Na2SiSe3 [Cmc2_1] by AMSET without the carriers' screening of phonons (r2SCAN's bands fitted to HSE06's, with spin-orbit coupling) -> n-type carrier mobility at 600 K computed with AMSET 8 cm²/(V s), maximum n-type power factor at 600 K (AMSET) 3.4 μW/(cm K²), Seebeck coefficient calculated with AMSET at 600 K and an electron concentration of 10¹⁹ cm⁻³ -363 μV/K, zT_max (n-type, 600 K, assumed κ_lat) 0.18, μe (AMSET, 600 K, second-best axis) 8 cm²/(V s), Fröhlich scattering rate for electrons in the pristine material at 600 K 305.5 per ps
Cd3TeS2 [Fdd2] by AMSET without the carriers' screening of phonons (r2SCAN's bands fitted to HSE06's, with spin-orbit coupling) -> n-type carrier mobility at 600 K computed with AMSET 119 cm²/(V s), maximum n-type power factor at 600 K (AMSET) 3.8 μW/(cm K²), Seebeck coefficient calculated with AMSET at 600 K and an electron concentration of 10¹⁹ cm⁻³ -159 μV/K, zT_max (n-type, 600 K, assumed κ_lat) 0.19, μe (AMSET, 600 K, second-best axis) 117 cm²/(V s), Fröhlich scattering rate for electrons in the pristine material at 600 K 89.7 per ps
Bi2OS2 [P4/nmm] by AMSET without the carriers' screening of phonons (r2SCAN's bands fitted to HSE06's, with spin-orbit coupling) -> n-type carrier mobility at 600 K computed with AMSET 51 cm²/(V s), maximum n-type power factor at 600 K (AMSET) 16.5 μW/(cm K²), Seebeck coefficient calculated with AMSET at 600 K and an electron concentration of 10¹⁹ cm⁻³ -335 μV/K, zT_max (n-type, 600 K, assumed κ_lat) 0.70, μe (AMSET, 600 K, second-best axis) 77 cm²/(V s), Fröhlich scattering rate for electrons in the pristine material at 600 K 155.8 per ps
ordered InSe0.75S0.25 [P6_3mc] by AMSET without the carriers' screening of phonons (r2SCAN's bands fitted to HSE06's, with spin-orbit coupling) -> n-type carrier mobility at 600 K computed with AMSET 175 cm²/(V s), maximum n-type power factor at 600 K (AMSET) 4.6 μW/(cm K²), Seebeck coefficient calculated with AMSET at 600 K and an electron concentration of 10¹⁹ cm⁻³ -156 μV/K, zT_max (n-type, 600 K, assumed κ_lat) 0.24, μe (AMSET, 600 K, second-best axis) 159 cm²/(V s), Fröhlich scattering rate for electrons in the pristine material at 600 K 58.5 per ps
Al8SbAs7 [F-43m] by AMSET without the carriers' screening of phonons (r2SCAN's bands fitted to HSE06's, with spin-orbit coupling) -> n-type carrier mobility at 600 K computed with AMSET 160 cm²/(V s), maximum n-type power factor at 600 K (AMSET) 13.9 μW/(cm K²), Seebeck coefficient calculated with AMSET at 600 K and an electron concentration of 10¹⁹ cm⁻³ -237 μV/K, zT_max (n-type, 600 K, assumed κ_lat) 0.43, μe (AMSET, 600 K, second-best axis) 160 cm²/(V s), Fröhlich scattering rate for electrons in the pristine material at 600 K 33.5 per ps
RhSnS [P2_1/c] by AMSET without the carriers' screening of phonons (r2SCAN's bands fitted to HSE06's, with spin-orbit coupling) -> n-type carrier mobility at 600 K computed with AMSET 12 cm²/(V s), maximum n-type power factor at 600 K (AMSET) 39.7 μW/(cm K²), Seebeck coefficient calculated with AMSET at 600 K and an electron concentration of 10¹⁹ cm⁻³ -459 μV/K, zT_max (n-type, 600 K, assumed κ_lat) 1.19, μe (AMSET, 600 K, second-best axis) 10 cm²/(V s), Fröhlich scattering rate for electrons in the pristine material at 600 K 77.2 per ps
MgHg2Te3 [Cc] by AMSET without the carriers' screening of phonons (r2SCAN's bands fitted to HSE06's, with spin-orbit coupling) -> n-type carrier mobility at 600 K computed with AMSET 230 cm²/(V s), maximum n-type power factor at 600 K (AMSET) 3.4 μW/(cm K²), Seebeck coefficient calculated with AMSET at 600 K and an electron concentration of 10¹⁹ cm⁻³ -110 μV/K, zT_max (n-type, 600 K, assumed κ_lat) 0.17, μe (AMSET, 600 K, second-best axis) 229 cm²/(V s), Fröhlich scattering rate for electrons in the pristine material at 600 K 76.4 per ps
Cu2CdSiSe2S2 [C2] by AMSET without the carriers' screening of phonons (r2SCAN's bands fitted to HSE06's, with spin-orbit coupling) -> n-type carrier mobility at 600 K computed with AMSET 118 cm²/(V s), maximum n-type power factor at 600 K (AMSET) 5.3 μW/(cm K²), Seebeck coefficient calculated with AMSET at 600 K and an electron concentration of 10¹⁹ cm⁻³ -187 μV/K, zT_max (n-type, 600 K, assumed κ_lat) 0.26, μe (AMSET, 600 K, second-best axis) 120 cm²/(V s), Fröhlich scattering rate for electrons in the pristine material at 600 K 68.8 per ps